First-principles data

Crystal, Space group, Case, Method, Remark, Result
ZnPd3Sr2Si4, P-4m2, -, PET-OMat-S (machine-learned potential), -, K0 87 GPa
GaPtSi (100), P4/nmm, slab thickness = 10.3 Å, r2SCAN, -, computed bandgap energy 0.0 eV
CoPdAg2F6 (110), P-1, slab thickness = 6.4 Å, r2SCAN, -, E_vac − E_CBM 6.4 eV
SnHfSr2O6, I4/m, "In replacing Sn, 1 in every 4 substituted", PET-OMat-S (machine-learned potential), -, substitution energy E_sub 1.8 eV
Sn2S3Se, C2/m, "two-dimensional crystal, 2L", HSE06+D3, -, computed minimum direct band gap 1.989 eV
TiSn2Pt2Se10, P3m1, "neutral Sn vacancy (site 1 of 2), 45-atom cell, from the pure elements", SOGGA, doubtful: it includes the strain energy of another functional's geometry, E_f 2.9 eV
AlB2-type Zn2Sc, -, "neutral Zn vacancy, supercell of 36 atoms, under scandium-rich conditions", HSE06, doubtful: it includes the strain energy of another functional's geometry, E_f 1.2 eV
SrSeO3 (strontium selenite), P2_1/m, "(100) slab, slab thickness = 12.6 Å", TASK, doubtful, computed minimum direct band gap 4.983 eV
PtMg4Si2 (11-20), R-3m, slab thickness = 11.0 Å, PBEsol, -, work function Φ 4.0 eV
Fe2ZrSr3O9, P-3m1, "neutral Sr vacancy (site 1 of 2), 45-atom supercell, referenced to the pure elements", r2SCAN+rVV10, doubtful: it includes the strain energy of another functional's geometry, E_f 8.8 eV
Nb3Pd2, I4/mmm, "(101) surface, 5.5 Å film", r2SCAN, -, work function Φ 4.3 eV
Al2NbTi, P4/mmm, -, MS0, -, "near-Fermi-level density of states (DOS, window half-width ≈ 0.4 eV) 0.570 states/eV per atom"
SnGeO3, P21/c, -, rVV10, -, K0 22 GPa
BaHfS3 (barium hafnium sulfide), Cmmm, "Nb replacing Hf, 1 in every 6 substituted", PBE0, doubtful, computed largest Eg near the Fermi energy 1.450 eV
chalcopyrite silver thioaluminate, -, "Pb replacing Al, 1 in every 8 substituted", HSE06, doubtful: it includes the strain energy of another functional's geometry, substitution energy E_sub 3.4 eV
Zn2Hg2CdSe5, R3m, -, Stillinger-Weber (force field), -, K0 58 GPa
MgBaS2 (100), Pnma, slab thickness = 14.3 Å, HSE06, -, ionisation energy 5.6 eV
Ga4Zr5, P6_3/mcm, -, PBEsol, -, "near-Fermi-level density of states (DOS, window half-width ≈ 0.4 eV) 0.889 states/eV per atom"
Cu2NiPt, I-4m2, -, MN15-L, "doubtful: the average over energy may be far from the value at the Fermi level itself, and can even change the other way", "near-Fermi-level density of states (DOS, window half-width ≈ 0.4 eV) 1.063 states/eV per atom"
TaSe3 (tantalum triselenide), P2_1/m, -, r2SCAN+D3(BJ), -, mean atomic volume 22 Å³/atom
AlInS3, C2/m, "two-dimensional crystal, number of layers: 1", r2SCAN+D3(BJ), -, formation energy from the elements -0.9 eV per atom
Au2MgCa (11-20), R-3m, slab thickness = 9.3 Å, r2SCAN+SOC, -, computed bandgap energy 0.0 eV
ZnCd4STeSe3, C2, -, PET-MAD-S 1.6 (machine-learned potential), -, formation energy from the elements -0.7 eV per atom
InGa3Al2N6, P31m, "(10-10) surface, 14.5 Å film", MVS, -, E_vac − E_CBM 3.6 eV